Calculated properties

Formula & Symmetry & System & Functional & Remark & Result \\
\hline
monoclinic ZnPSeS$_{2}$ & C2/m & electrons as charge carriers & r2SCAN + spin-orbit coupling & - & 300 K Seebeck coefficient when doped to 1e+18 carriers per cubic centimeter -342 uV/K; 300 K Seebeck coefficient when doped to 1e+19 carriers per cubic centimeter -161 uV/K; 300 K Seebeck coefficient when doped to 1e+20 carriers per cubic centimeter -77 uV/K; 300 K Seebeck coefficient when doped to 1e+21 carriers per cubic centimeter -54 uV/K \\
SrGa2Se4 & Cccm & electrons & r2SCAN + spin-orbit coupling & - & 300 K Seebeck coefficient when doped to 1e+18 carriers per cubic centimeter -364 uV/K; 300 K Seebeck coefficient when doped to 1e+19 carriers per cubic centimeter -177 uV/K; 300 K Seebeck coefficient when doped to 1e+20 carriers per cubic centimeter -54 uV/K \\
pyrochlore-type scandium disilicate & - & electrons as charge carriers & r2SCAN + spin-orbit coupling & - & 300 K Seebeck coefficient when doped to 1e+18 carriers per cubic centimeter -816 uV/K; 300 K Seebeck coefficient when doped to 1e+19 carriers per cubic centimeter -618 uV/K; 300 K Seebeck coefficient when doped to 1e+20 carriers per cubic centimeter -421 uV/K; 300 K Seebeck coefficient when doped to 1e+21 carriers per cubic centimeter -232 uV/K \\
triclinic BaBi$_{2}$F$_{12}$ & P$\bar{1}$ & holes in the valence band & r2SCAN + spin-orbit coupling & The holes are so heavy that they may hop rather than move in bands, which the calculation assumes & 300 K Seebeck coefficient when doped to 1e+18 carriers per cubic centimeter 854 uV/K; 300 K Seebeck coefficient when doped to 1e+19 carriers per cubic centimeter 655 uV/K; 300 K Seebeck coefficient when doped to 1e+20 carriers per cubic centimeter 457 uV/K; 300 K Seebeck coefficient when doped to 1e+21 carriers per cubic centimeter 259 uV/K \\
Ca[B(OH)4]2·2H2O & P2/c & holes & HSE06 + spin-orbit coupling & - & 300 K Seebeck coefficient when doped to 1e+18 carriers per cubic centimeter 683 uV/K; 300 K Seebeck coefficient when doped to 1e+19 carriers per cubic centimeter 485 uV/K; 300 K Seebeck coefficient when doped to 1e+20 carriers per cubic centimeter 290 uV/K; 300 K Seebeck coefficient when doped to 1e+21 carriers per cubic centimeter 122 uV/K \\
monoclinic strontium orthogermanate & P2$_{1}$/c & holes in the valence band & r2SCAN + spin-orbit coupling & The holes are so heavy that they may hop rather than move in bands, which the calculation assumes & 300 K Seebeck coefficient when doped to 1e+18 carriers per cubic centimeter 783 uV/K; 300 K Seebeck coefficient when doped to 1e+19 carriers per cubic centimeter 585 uV/K; 300 K Seebeck coefficient when doped to 1e+20 carriers per cubic centimeter 386 uV/K; 300 K Seebeck coefficient when doped to 1e+21 carriers per cubic centimeter 180 uV/K \\
PbFCl-type NdSF & - & holes in the valence band & r2SCAN + spin-orbit coupling & - & 300 K Seebeck coefficient when doped to 1e+18 carriers per cubic centimeter 511 uV/K; 300 K Seebeck coefficient when doped to 1e+19 carriers per cubic centimeter 317 uV/K; 300 K Seebeck coefficient when doped to 1e+20 carriers per cubic centimeter 154 uV/K; 300 K Seebeck coefficient when doped to 1e+21 carriers per cubic centimeter 68 uV/K \\
monoclinic Al$_{4}$(P$_{2}$S$_{6}$)$_{3}$ & C2 & electrons as charge carriers & HSE06 + spin-orbit coupling & - & 300 K Seebeck coefficient when doped to 1e+18 carriers per cubic centimeter -551 uV/K; 300 K Seebeck coefficient when doped to 1e+19 carriers per cubic centimeter -355 uV/K; 300 K Seebeck coefficient when doped to 1e+20 carriers per cubic centimeter -174 uV/K; 300 K Seebeck coefficient when doped to 1e+21 carriers per cubic centimeter -49 uV/K \\